Simulation summary

Compound  Space group  System  Method  Remark  Substitution energy [eV]
Mg2Ag5Cu  #55  zinc-for-magnesium substitution (Zn_Mg), site fraction 1/8  PBEsol  -  0.47
Ba3Ti2PbO9  #164  chlorine-for-oxygen substitution (Cl_O) (next to 2 Ti), site fraction 1/18  LDA  doubtful: it includes the strain energy of another functional's geometry  2.76
BaSrBiSbO6  #146  lanthanum-for-barium substitution (La_Ba), site fraction 1/4  HSE06  -  0.02
Sr2Pt3Sn  #166  barium-for-strontium substitution (Ba_Sr), site fraction 1/8  HSE06  -  0.37
GeSi2  #69  indium-for-germanium substitution (In_Ge) (next to 2 Ge and 2 Si), site fraction 1/12  PET-MAD-S 1.6 (machine-learned potential)  -  0.77
V6PdSb  #200  gold-for-palladium substitution (Au_Pd), site fraction 1/4  r2SCAN  doubtful: it includes the strain energy of another functional's geometry  0.05
Ni9InSb2  #123  tin-for-indium substitution (Sn_In), site fraction 1/4  r²SCAN+SOC  doubtful: it includes the strain energy of another functional's geometry  -0.19
Sn5Te7  P-3m1  Bi substituting for Sn (site 2 of 3), 1 in 15  SCAN+rVV10  doubtful: it includes the strain energy of another functional's geometry  0.12
stannite copper cadmium tin sulfide  -  iron-for-copper substitution (Fe_Cu), site fraction 1/8  r²SCAN+rVV10  -  0.53
BaIr2BP  I4mm  C substituting for B, 1 in 5  r²SCAN+SOC  -  1.90
Rb2NaTiF6  #225  sulfur-for-fluorine substitution (S_F), site fraction 1/24  r²SCAN+D3(BJ)  doubtful: the cells may differ in a second way, such as a distortion that only some of them made, so their differences needn't come from the stated change  2.57
InAl4PAs4  #44  silicon-for-aluminum substitution (Si_Al) (site 2 of 4), site fraction 1/20  r²SCAN+D3(BJ)-ATM  doubtful  2.04
Mg5ZnO6  #155  phosphorus-for-oxygen substitution (P_O) (site 1 of 3), site fraction 1/24  LDA  doubtful: it includes the strain energy of another functional's geometry  9.37
MgY2Rh4P3  C222  Lu substituting for Y, 1 in 6  rev-vdW-DF2  doubtful: it includes the strain energy of another functional's geometry  0.26
Ni3Si  Pm-3m  Pd substituting for Ni, 1 in 24  PET-OMat-S (machine-learned potential)  -  0.39
MgCdHg2Te4  P-42m  Al substituting for Cd, 1 in 4  HSE06  doubtful: it includes the strain energy of another functional's geometry  0.62
open-framework silicon (Si24)  -  substitutional zinc (Zn_Si) (site 1 of 3), site fraction 1/60  SevenNet-0 (machine-learned potential)  -  0.49
TaSi2  P3112  W substituting for Ta, 1 in 9  vdW-DF3-opt1  doubtful: it includes the strain energy of another functional's geometry  0.63
1T-TiTe2  P-3m1  Zr substituting for Ti, 1 in 9  PET-MAD-S 1.6 (machine-learned potential)  doubtful: it includes the strain energy of another functional's geometry  -0.59
L12 Pt3In  -  gold-for-indium substitution (Au_In), site fraction 1/8  r²SCAN+rVV10  -  2.29
Ca2Sb2O7  Fd-3m  P substituting for Sb, 1 in 8  HSE06  doubtful: it includes the strain energy of another functional's geometry  -0.34
Mg2AgInSe4  Cm  Cu substituting for Ag, 1 in 4  PBEsol  -  -0.07
Mg3Sc12Zr  P4/mmm  Hf substituting for Sc (site 2 of 5), 1 in 24  HSE06  doubtful: it includes the strain energy of another functional's geometry  0.03
MnPd9Au2  #123  silver-for-gold substitution (Ag_Au), site fraction 1/4  LDA  doubtful: it includes the strain energy of another functional's geometry  0.13